Simulation summary

DFT-PBEsol run on TiAl3 (C2/m, No. 12), Ta substituting for Ti (TaTi), 1 in 8 finished: D(E) averaged from about 0.4 eV below to about 0.4 eV above E_F = 0.359 states/eV per atom